Computed values

a learned potential, harmonic, on a structure that the potential relaxed and DFT didn't predicts that HfBi [Cmcm] has a lowest Γ-point optical phonon frequency from a machine-learned potential (negative if imaginary) of 36 cm⁻¹, a highest Γ-point phonon frequency without LO-TO splitting (machine-learning potential) of 163 cm⁻¹, a phonon ω_min over cell-doubling q (ML potential, < 0 if imaginary) of 20 cm⁻¹, a largest imaginary phonon frequency from a machine-learning potential (given as negative, 0 if none) of 0 cm⁻¹, a phonon ω_max (MLIP) of 164 cm⁻¹ and a mean phonon frequency ⟨ω⟩ (MLIP) of 104 cm⁻¹.